DFT results

| formula | symmetry | system | functional | remark | result |
|---|---|---|---|---|---|
| CaNiIn2 | - | (001) thin film, ~8 Å thick | LDA | - | density of states within about 0.2 eV of the Fermi level 0.701 states/eV per atom |
| Ti3Cu2Al4(010) surface | C2/m, no. 12 | slab thickness = 4.2 Å | HSE06 | - | density of states within about 0.2 eV of the Fermi level 0.535 states/eV per atom |
| YPt2Cu(100) surface | I4/mmm, no. 139 | slab thickness = 10.2 Å | r2SCAN+SOC | doubtful | density of states within about 0.2 eV of the Fermi level 0.446 states/eV per atom |
| Co2Pt4Ni3 | C2/m | - | HISS | - | density of states within about 0.2 eV of the Fermi level 0.274 states/eV per atom; spin polarisation near the Fermi level -15.50 %; largest spin moment on one atom 2.387 μB |